DFT results

crystal	space group	system	functional	mean density of states in a window of roughly ±0.2 eV centred on E_F [states/eV per atom]
V4WCN4	P3m1	on the lattice of Nb4WCN4	LDA	0.362
Ag6SnSb	Pmm2	+3% biaxial strain in the (001) plane	LAK	0.232